[r2SCAN] tetragonal Nb14WFe (space group P4/mmm): magnitude of the Fe spin magnetic moment with spin-orbit coupling = 2.38 μB, total spin moment (SOC included) = 1.04 μB per formula unit
[r²SCAN+U] trigonal K3HgNi2F9 (space group P-3m1): magnitude of the Ni spin magnetic moment with spin-orbit coupling = 1.73 μB